DFT results

BaSrZnSeO6 (F-43m) was studied in RPA@r2SCAN (remark: doubtful: the cell and its end members may not have kept one structure), where its energy of mixing from Ba2ZnSeO6 and Sr2ZnSeO6 in the Fm-3m structure equals 9.346 meV/atom.